Calculated properties

According to HSE, a substitutional mercury impurity at the indium site in Au4InSn2 (Pbam) (1 in 4) (remark: doubtful) has a near-Fermi-level density of states (DOS, window half-width ≈ 0.4 eV) of 0.258 states/eV per atom. At the HSE level, the neutral aluminum vacancy (site 5 of 7) in Ti5Al11 (P4mm) (32-atom cell) shows a near-Fermi-level density of states (DOS, window half-width ≈ 0.4 eV) of 0.359 states/eV per atom. According to TPSS, Sc9HfAl2 (P4/mmm) has a near-Fermi-level density of states (DOS, window half-width ≈ 0.4 eV) of 1.321 states/eV per atom. At the HISS level, Ca3Pd4Bi2 (C2/m) shows a near-Fermi-level density of states (DOS, window half-width ≈ 0.4 eV) of 0.219 states/eV per atom. At the r2SCAN+SOC level, HfNi2Si2 (P4/nmm) shows a near-Fermi-level density of states (DOS, window half-width ≈ 0.4 eV) of 0.421 states/eV per atom. At the optB88-vdW level, BaPtAl2 (Cmcm) shows a near-Fermi-level density of states (DOS, window half-width ≈ 0.4 eV) of 0.526 states/eV per atom. At the N12 level, a neutral native aluminum interstitial in La3AgAl3Ge2 (P31m) (27-atom cell) shows a near-Fermi-level density of states (DOS, window half-width ≈ 0.4 eV) of 0.542 states/eV per atom. At the HSE12s level, a neutral native yttrium interstitial in Y3InN2 (P6_3/mmc) (36-atom cell) shows a near-Fermi-level density of states (DOS, window half-width ≈ 0.4 eV) of 0.246 states/eV per atom. At the GGA-PBEsol level, Hf2VIn (P4/mmm) shows a near-Fermi-level density of states (DOS, window half-width ≈ 0.4 eV) of 1.108 states/eV per atom. At the HSE level, a substitutional iron impurity at the chromium site in CrRh3 (Pm-3m) (1 in 8) shows a near-Fermi-level density of states (DOS, window half-width ≈ 0.4 eV) of 0.727 states/eV per atom, a spin polarization near E_F of 18.73 %, a net μ_spin per cell of 18.95 μB and a maximum spin magnetic moment on a single atom of 3.846 μB. According to r²SCAN, a substitutional gallium impurity at the zinc site in CaAu2AgZn2 (P-3m1) (1 in 12) has a near-Fermi-level density of states (DOS, window half-width ≈ 0.4 eV) of 0.346 states/eV per atom. At the r2SCAN+SOC level, a neutral N interstitial in TiPt6Ga (P4/mmm) (32-atom cell) shows a near-Fermi-level density of states (DOS, window half-width ≈ 0.4 eV) of 0.477 states/eV per atom. At the MN15-L level, Y2Pd3AgAl4 (P-4m2) shows a near-Fermi-level density of states (DOS, window half-width ≈ 0.4 eV) of 0.599 states/eV per atom. At the GGA-PBEsol level, Sc substituting for Ti in TiS (P63/mmc) (1 in 18) shows a near-Fermi-level density of states (DOS, window half-width ≈ 0.4 eV) of 0.572 states/eV per atom. At the vdW-DF-cx level, Ag2HgSnSe2Te2 (Fmm2) shows a near-Fermi-level density of states (DOS, window half-width ≈ 0.4 eV) of 0.153 states/eV per atom. According to HSE12s, Sc13WSi14 (C2) has a near-Fermi-level density of states (DOS, window half-width ≈ 0.4 eV) of 0.404 states/eV per atom.